Computed values

HISS run on m-hafnium(IV) oxide, Na(Hf) defect, μ_tot(q = +1) = 2 μB, μ_tot(q = 0) = 1 μB (remark: the same atoms are lower as another defect; one vibration describes it poorly; such values missed their lab check) finished: effective phonon energy (charge +1, along the +1/0 configuration coordinate) = 24 meV, Huang Rhys factor (charge 0, from the geometry of charge +1) = 64, effective phonon energy (charge 0, along the +1/0 configuration coordinate) = 23 meV, emission width at 0 K (electron capture at charge +1) = 0.53 eV